## tetragonal Au2BaSb2 (P4/nmm)
r²SCAN results
root-mean-square Fermi velocity: 6.57 10⁵ m/s
ratio of the middle to the lowest plasma frequency: 1.9

## Sr2CdAs2 (Cmc21)
HSE06 results
calculated least direct gap: 1.25 eV

## orthorhombic H2La3Si3 (Cmcm)
r²SCAN+rVV10 results
density: 5.28 g/cm³
cohesive energy: 4.80 eV/atom
states at Fermi level: 0.231 per eV per atom

## Sr2NiCu3Ga2 (R3m), wavelength: 633, thickness: 10
r²SCAN+rVV10, for the best-conducting or the mean polarisation results
remark: above a zero of ε1 at 3.58 eV that is too damped to count
energy of the lowest plasmon for the best-conducting or the mean polarisation: 11.71 eV